Simulation summary

Q: What does DFT-r2SCAN give for KHf2S4 (Pmmn)?
A: The density ρ is 4.91 g/cc, the energy above the convex hull of competing phases is -26 meV per atom, the cohesive energy is 5.46 eV atom⁻¹ and the density of states at the Fermi level is 0.32 per eV per atom.

Task: estimate the r²SCAN for the defects, against the other code's G0W0 band edges result for tetragonal Cd3SiO5 (P4/nmm, no. 129).
Answer: p-type doping limit above the G0W0 VBM 1.46 eV and n-type doping limit below the G0W0 CBM -1.06 eV

Task: estimate the HSE06+D3 result for rhombohedral Sc2CaSe4 (R-3m, no. 166).
Answer: calculated lowest direct bandgap 2.98 eV, calculated Eg (with SOC) 1.95 eV, density ρ 4.53 g/cc and energy above the convex hull of competing phases 75 meV per atom

Q: What does PET-OMat corrected by r²SCAN, by classical dynamics give for orthorhombic AlMnNaO4 (Pmmn, no. 59) (element: Na, temperature: 600, vacancies: 2)?
A: The log10 Na self-diffusivity (or upper limit) in MD simulations with a DFT-corrected force field at T = 600 K and 2% Na-site vacancy concentration is -5.49 cm²/s, the log₁₀ σ_Na (ionic, 600 K, 2% of Na sites vacant, value or upper limit) is -0.60 log₁₀ of S/cm and the activation energy for Na diffusion with 2% Na vacancies from MD with a DFT-corrected potential is 0.32 eV.

Q: What does r²SCAN+U+rVV10 give for triclinic V2AgO6 (P-1, no. 2)?
A: The bulk modulus K is 36 GPa.

Q: What does DFT-r2SCAN give for orthorhombic SnZrO4 (Cmmm, no. 65)?
A: The density ρ is 6.06 g/cc, the energy above the convex hull of competing phases is 41 meV per atom and the cohesive energy is 6.15 eV atom⁻¹.

Q: What does r²SCAN+rVV10 give for the (001) surface of TiNb2MoO10 (P21)?
A: The ionization potential (semilocal DFT) is 8.32 eV and the semilocal electron affinity χ = E_vac − EC is 6.58 eV.

Q: What does r²SCAN+rVV10 give for tetragonal BiPt5Pd4(118) (I4/mmm, no. 139)?
A: The surface energy is 1.80 J/m2.

Task: estimate the r²SCAN+rVV10 result for the (0001) surface of KNaNb2Te4 (P-3m1) (remark: may be polar).
Answer: surface energy 0.89 J/m2

Task: estimate the DFT-r2SCAN result for monoclinic RhPO4(110) (C2/m, no. 12).
Answer: ionization potential (IP) 5.99 eV

Q: What does DFT-r2SCAN give for the (101) surface of Ti4NbOs (C2/m)?
A: The workfunction is 3.65 eV.

Q: What does r²SCAN+U give for triclinic MoW2O9 (P-1, no. 2)?
A: The average volume per atom is 13.9 Å³ per atom.